tetragonal Ge1 S1 Se1 [No. 127]; SevenNet-l3i5 (machine-learned potential); volume: 21.9 Å³ per atom
In5BNAs5 [Cm]; PBEsol; volume: 23.1 Å³ per atom
tetragonal Li1 Ru2 Sc8 Zn1 [No. 139]; PET-OMat-S (machine-learned potential); volume: 20.5 Å³ per atom
rhombohedral Ru4 Sb1 Y3 [No. 166]; BEEF-vdW; volume: 19.0 Å³ per atom
monoclinic Ag4 Co3 Cu1 [No. 10], +1% (001) biaxial strain; PBEsol; volume: 14.0 Å³ per atom
cubic Ba1 Fe1 O6 Sr1 Y1 [No. 216]; PBEsol; volume: 13.1 Å³ per atom
orthorhombic Mo1 Ni1 Ru1 W1 [No. 25], uniaxial strain ε = -0.8% along [010]; PET-OMat-S (machine-learned potential); volume: 14.1 Å³ per atom
rhombohedral Bi3 Fe3 O12 Pb1 Ti1 [No. 146]; HSE06; volume: 12.7 Å³ per atom
triclinic C₈H₉NSe [No. 2]; rVV10; volume: 10.3 Å³ per atom
tetragonal Ir2 Ru1 Ti1 [No. 123]; r2SCAN; volume: 14.3 Å³ per atom
orthorhombic N6 Ti3 W1 [No. 36]; PET-OMAD-S (machine-learned potential); volume: 10.4 Å³ per atom
Ag2WBr6 [R-3]; r2SCAN+rVV10; volume: 26.7 Å³ per atom
hexagonal Au2 Bi3 [No. 194]; PBEsol; volume: 26.7 Å³ per atom
hexagonal Cr1 Nb2 Pt9 [No. 194]; PBE; volume: 15.8 Å³ per atom
tetragonal Ru3 Ti1 [No. 139]; HSE06; volume: 13.8 Å³ per atom
cubic O1 Pt3 Zr1 [No. 221]; PBEsol; volume: 15.5 Å³ per atom